First-principles data

compound & case & theory & remark & result \\
\hline
SiO₂ (amorphous, surface OH: 4.1 nm⁻²) & band of the antisymmetric C-H stretch of CH3 bonded to C (2 modes per cell) at the reacting site after the step O-H* + SiMe3(OEt) → O-SiMe2(OEt)* + CH4, supercell cross-section 1.5 nm² & r2SCAN+rVV10 & such values missed their lab check in r2SCAN+rVV10; one small patch, and a learned potential made the glass; the product may have lower forms & harmonic wavenumber (intensity-weighted mean) 3110 cm-1; anharmonic wavenumber (Morse estimate) 2984 cm-1; harmonic wavenumber with D in place of H 2304 cm-1 \\
cubic CaF₂ & interstitial H complexed with interstitial H (Hᵢ–Hᵢ), charge 0, D3d symmetry, local vibrational mode: the 2nd highest of 3, mainly a rattling of the whole H2 molecule, 2-fold degenerate & PBEsol at r2SCAN's lattice & - & harmonic wavenumber 701 cm-1 \\